| Formula | Case | Theory | Remark | Result |
|---|---|---|---|---|
| bilayer of GaSe-type GaInSe2 (Se-Ga-In-Se from the bottom) in AbbA CbbC stacking | stacking sequence read from the bottom up, capital letters denote anions | r²SCAN+rVV10 | rough, as the fitted sliding curve is poor | interlayer shear mode (SM) frequency for rigid layers 12.7 cm^-1 |
| a bilayer of H-WSTe (S-W-Te from the bottom) on H-WSTe (Te-W-S from the bottom) in AbA CbC stacking | sites lettered from the bottom, anions in capitals | rev-vdW-DF2 | not checked against measurements | interlayer shear mode (SM) frequency for rigid layers 15.7 cm^-1; wavenumber of the rigid-layer breathing mode 24.9 cm^-1 |